First-principles data

According to RPBE//rev-vdW-DF2, the dissociation of adsorbed Ta(NH)F2 to adsorbed TaF2 and NH on N-terminated ε-TaN(10-11) (remark: this method puts whole depositions too far uphill) has a ΔEr (each adsorbed species calculated separately) of 0.20 eV.

At the r²SCAN-D4/SMD//B3LYP-D4 level, the Si–H bond-breaking reaction of Si(GeH3)2(OH)–H, a cluster model for SiGe, with OH⁻(aq) (3 additional explicit water molecules, 1 M etchant, associative mechanism) (remark: this method missed its lab check) shows a complexation free energy at 25 °C (reactant complex minus separated reactants) of -18.9 kJ mol⁻¹, a relative Gibbs free energy of TS1 (Si-O bond forming and 2 H transfers, 25 °C, separated reactants set to zero) of 39.7 kJ mol⁻¹, a Gibbs energy change from the separated reactants to the first intermediate (adduct) at 25 °C of 4.5 kJ mol⁻¹, a ΔG(isolated reactants → transition state 2) for cleavage of the Si–H bond at 25 °C of 36.0 kJ mol⁻¹, a Gibbs free energy of the second intermediate (bond cleaved, new group on the central atom) relative to the separated reactants at 25 °C of 15.1 kJ mol⁻¹ and a Gibbs energy ΔG of the post-reactive complex relative to the reactants at infinite separation (25 °C) of -89.3 kJ mol⁻¹.